monoclinic Sn2Cd2PSb3 [C2]; PBEsol; formation energy from the elements: 0.00 eV atom⁻¹
trigonal MoTa5 [P-3m1]; PET-OMat-S (machine-learned potential); formation energy from the elements: -0.05 eV atom⁻¹
tetragonal Rh2IrTi3 [P4/mmm]; HSE06 (remark: doubtful: it includes the strain energy of another functional's geometry); formation energy from the elements: -0.95 eV atom⁻¹
monoclinic RuTa5 [C2/m]; LDA (remark: doubtful: it includes the strain energy of another functional's geometry); formation energy from the elements: -0.18 eV atom⁻¹